First-principles data

HSE06 on r2SCAN+rVV10 geometries run on SnSSe (S-Sn-Se upward) on SnSe2, AbC AcB stacked heterobilayer, sites lettered from the bottom, anions in capitals, strained to a common lattice (remark: not checked against measurements) finished: calculated energy gap = 1.19 eV